DFT results

[r2SCAN+SOC] Pd₃PtAg₂S₆ [P3̄m1]: energy of mixing from Pd2AgS3 and Pt2AgS3 in the P-3m1 structure = -9.944 meV/atom